Simulation summary

Within r2SCAN+rVV10, double-layer GeBi2Te4 (remark: this method failed a lab check: work of separation) is found to have a work of separation of 0.311 J/m².

ScAl3 (110)/MoO3 (100) was studied in r2SCAN+rVV10 (remark: this method failed a lab check: work of separation), where its work of separation equals 3.18 J/m².

Within r2SCAN+rVV10, Pd (100)/Ir2P (100) is found to have a work of separation of 5.05 J/m², a shortest distance across of 2.74 Å and a contact potential of 0.0404 eV.

P-3m1 Ti2O(01-11) on Fm-3m Cu(111), fit 4 was studied in r2SCAN+rVV10, where its work of separation equals 2.99 J/m², its shortest distance across equals 2.55 Å and its contact potential equals -1.32 eV.

Dy (10-10)/GeAsSe (001) was studied in r2SCAN+rVV10 (remark: this method failed a lab check: work of separation), where its work of separation equals 3.75 J/m².

Within r2SCAN+rVV10, P21/c MoO2(10-1) on F-43m AlAs(110) (remark: this method failed a lab check: work of separation) is found to have a work of separation of 1.00 J/m².

Pt (111)/SrSb2O6 (10-11) was studied in r2SCAN+rVV10 (remark: this method failed a lab check: work of separation), where its work of separation equals 1.45 J/m².

Pt (100)/Pd (100), coincidence cell 4 was studied in r2SCAN+rVV10, where its work of separation equals 3.85 J/m², its shortest distance across equals 2.53 Å and its contact potential equals 0.652 eV.

Within r2SCAN+rVV10, P63/mmc CaIn2P2(0001) on Pbam Pb3O4(110) is found to have a work of separation of 1.07 J/m², a shortest distance across of 2.07 Å and an interface dipole of 0.349 eV.

CaMg2Sb2 (10-11)/Te (10-10) was studied in r2SCAN+rVV10, where its work of separation equals 0.444 J/m², its shortest distance across equals 2.86 Å and its interface dipole equals -0.514 eV.

PbSe (110)/BeAl2O4 (010) was studied in r2SCAN+rVV10, where its work of separation equals 0.539 J/m², its shortest distance across equals 2.47 Å and its interface dipole equals -0.199 eV.

K (110) on top of C-terminated MoC (0001) was studied in r2SCAN+rVV10, where its work of separation equals 1.74 J/m², its work of adhesion (at most twice the metal's surface energy) equals 0.265 J/m², its contact angle equals 0 degrees and its spacing equals 2.17 Å.

Within r2SCAN+rVV10, TaRu (110)/LaPb3 (100) is found to have a work of separation of 2.61 J/m², a shortest distance across of 2.76 Å and a contact potential of 1.30 eV.

Within r2SCAN+rVV10, Mo2C (111)/MgPd (110) is found to have a work of separation of 2.91 J/m², a shortest distance across of 2.12 Å and a contact potential of -0.0439 eV.

Ir (001) on top of polar orthorhombic hafnia-structured ZrO2 (110) was studied in r2SCAN+rVV10 (remark: this method failed a lab check: a work of adhesion's change between two substrates), where its work of separation equals 1.84 J/m², its work of adhesion (at most twice the metal's surface energy) equals 1.84 J/m² and its contact angle equals 119 degrees.

Within r2SCAN+rVV10, CuGaO2 (01-12)/InP (100) is found to have a work of separation of 0.779 J/m², a shortest distance across of 2.18 Å and an interface dipole of 0.111 eV.